Calculated properties

When the transition state of the gas-phase reaction HfCpCl3 + cyclo[OSiH2OSiH2OSiH2] → Hf(OSiH2OSiH2OSiH2(cyclo[CHCHCHCHCH]))Cl3 (singlet path; second reactant: a molecular model of a siloxane ring of three Si; surface modeled: silica) is calculated with ωB97X-D3(BJ), the length of the Hf-C bond being cleaved is 2.49 angstrom, the MBO(Hf–C) for the breaking bond is 0.85, the length of the Si-O bond being cleaved is 1.91 angstrom, the MBO(Si–O) for the breaking bond is 0.60, the Hf-O distance (forming bond) is 2.11 angstrom and the Mayer bond order (MBO) of the Hf–O bond being formed is 0.57.

We ran CCSD(T)//ωB97X-D3(BJ) on the gas-phase dissociative electron attachment e⁻ + MgCl(OiPr) → MgCl⁻ + OiPr (remark: not checked against measurements) and found that its 0 K thermochemical threshold energy is 2.67 eV.

We ran transition-state theory with Eckart tunneling on ωB97M-V//ωB97X-D3(BJ) on the gas-phase abstraction Pt(CH3)2(cod) + CH3 → Pt(cyclo[CH2CH2CHCHCH2CHCHCH])(CH3)2 + CH4 (cod: 1,5-cyclooctadiene) (remark: not checked against measurements) and found that its decadic logarithm of the reaction rate constant in cm³ per molecule per second at 100 °C in the high-pressure limit is -17.2, its decadic logarithm of the reaction rate constant in cm³ per molecule per second at 200 °C in the high-pressure limit is -16.5, its decadic logarithm of the reaction rate constant in cm³ per molecule per second at 300 °C in the high-pressure limit is -15.9 and its decadic logarithm of the reaction rate constant in cm³ per molecule per second at 400 °C in the high-pressure limit is -15.4.

We ran r2SCAN+rVV10 on a freestanding (111)-oriented monoclinic Hf₀.₅Zr₀.₅O₂ (P21/c) thin film with a thickness of 4 cation layers (alternating Hf/Zr atomic layers, clean surfaces) (remark: not checked against measurements) and found that its surface energy σ (mean of both faces) is 1.65 J/m², its energy with respect to the bulk monoclinic (P21/c) phase is 628.6 meV per cation and its absolute value of the vacuum-level discontinuity across the film is 0.01 eV.

We ran LAK on r2SCAN geometries on an In atom (bonded to 6 O at 2.08 to 2.61 Å) in amorphous mixed oxide of indium, gallium and zinc in the atomic proportions 2:2:1 (non-defective cell, melt-quench realization 8) (remark: such values missed their lab check, which had only other elements; a learned potential made the glass) and found that its quadrupole coupling constant C_Q of ¹¹⁵In is -203 MHz.

When Cu(Si) in sinoite (disilicon dinitride oxide) (charge state -1, total spin 1, approximate point group C1) is calculated with HSE06 hybrid DFT, the total spin population on the Cu atoms is 0.99 electrons, the total spin population on the N atoms is 0.82 electrons, the total spin population on the O atoms is 0.14 electrons and the total spin population on the Si atoms is 0.06 electrons.

We ran HSE06 on r2SCAN geometries on an O atom (bonded to 1 In and 2 Ga; 3.01 Å from the defect) at an O vacancy holding one H (charge +1; as H on metal; the missing O was bonded to 1 In and 2 Ga; nearest metals Ga at 2.1 Å, In at 2.3 Å, Ga at 2.7 Å, Ga at 3.3 Å and In at 3.5 Å) in indium gallium oxide (amorphous, 3 In per 1 Ga) (remark: such values missed their lab check; a learned potential made the glass) and found that its C_Q(¹⁷O) is 3.67 MHz.

When Zn(Si) in beta-silicon nitride in P6₃/m (net charge -2 e) is calculated with r2SCAN meta-GGA, the avg. Bader charge (4 N sites, 1.9 Å from defect center) is -2.19 e, the avg. Bader charge (2 Si sites, 2.9 Å from defect center) is 3.11 e, the avg. Bader charge (3 Si sites, 3.0 Å from defect center) is 3.11 e, the avg. Bader charge (3 Si sites, 3.1 Å from defect center) is 3.11 e, the N Bader charge (one atom, 3.1 Å from the defect center) is -2.33 e and the N Bader charge (one atom, 3.3 Å from the defect center) is -2.34 e.

We ran r2SCAN+rVV10 on rev-vdW-DF2 geometries on an ordered monolayer of the thiol C18H38S (R-SH → RS* + H*, R = octadecyl, H* on a surface anion) on bare wurtzite ZnO(10-10) (molecules packed at 4.47 per nm², 3 to a cell) (remark: this kind of calculation missed its lab check; such changes were mostly too negative) and found that its work function change upon coating (vacuum level shift, no band bending) is -0.53 eV.

When aniline adsorbed on (110)-oriented Mo with a (2×1) superstructure of O in threefold hollows (one O per two surface Mo atoms) (A = 1.12 nm², P = 10 Pa) is calculated with transition-state theory on optB88-vdW//r2SCAN+rVV10 (remark: not checked against measurements), the log10 θ_mol,eq (fractional, non-reactive) at 250 °C is -1.7.

We ran DLPNO-CCSD(T)/CBS//B3LYP-D4 plus ωB97M-V/SMD solvation on the SiH₂(OH)–OSiH₃ + HF/H₃O⁺ reaction in water (Si–O cleavage, cluster model of hydrogen silsesquioxane) (associative reaction path, 1 M etchant as a preformed complex, 3 added explicit waters) (remark: this method missed its lab check) and found that its ΔG‡(25 °C, largest rise from reactants or any earlier minimum) is 66.8 kJ/mol and its base-10 logarithm of the per-bond Eyring rate in s⁻¹ at 25 °C and a pre-associated etchant concentration of 1 mol L⁻¹ is 1.1.

When a hydroxyl's O at interstitial H (charge +1) in indium zinc oxide (amorphous, 1 In per 5 Zn) is calculated with r2SCAN ΔSCF (remark: a learned potential made the glass; most sites include a lasting rearrangement of the glass), the 1-standard-deviation spread of the O 1s XPS chemical shift over 8 sites is 0.41 eV.

We ran r2SCAN+rVV10 on a (100)-oriented TiO₂/GeO₂ superlattice in the rutile structure (2 and 2 cation planes in turn, stress-free, space group Pmn21) (remark: not checked against measurements) and found that its effective coordination number of Ge is 6, its maximum displacement d_max of Ge from its ideal site is 0.05 angstrom and its maximum displacement d_max of O from its ideal site is 0.07 angstrom.

We ran r2SCAN-D4//ωB97X-D3(BJ) on dissociative electron attachment to gas-phase AsCl yielding Cl⁻ and As (remark: not checked against measurements) and found that its 0 K thermochemical threshold energy is -0.28 eV.

When an isolated neutral B–Hf atom pair (lowest-energy state found, with respect to the isolated atoms) is calculated with scalar-relativistic r2SCAN (remark: not checked against measurements; lacks spin-orbit coupling, which matters here), the energy relative to the separated atoms at R = 0.7 Å is 184.0 eV, the energy relative to the separated atoms at R = 0.8 Å is 108.9 eV, the energy relative to the separated atoms at R = 0.9 Å is 64.47 eV, the energy relative to the separated atoms at R = 1 Å is 38.25 eV, the energy relative to the separated atoms at R = 1.1 Å is 22.87 eV and the energy relative to the separated atoms at R = 1.2 Å is 13.53 eV.

We ran r2SCAN meta-GGA on Ge at an W site in a-WN (sample mean, one value per site) (remark: not checked against measurements; a learned potential made the glass; some hops don't start from their lowest state; only 2 sites gave a value; sites were chosen for an easy hop of the host's atom) and found that its binding energy with an adjacent tungsten vacancy, positive when binding is favorable is -0.21 eV and its vacancy-mediated migration barrier into an adjacent W vacancy is 0.60 eV.